First-principles data

r2SCAN run on InGaZnO4 in the amorphous phase, In atom (bonded to 6 O at 2.04 to 2.45 Å), quenched sample no. 4, free of defects (remark: such values missed their lab check, which had only other elements; a learned potential made the glass) finished: quadrupole coupling C_Q of ¹¹⁵In = 74 MHz, field-gradient asymmetry η = 0.75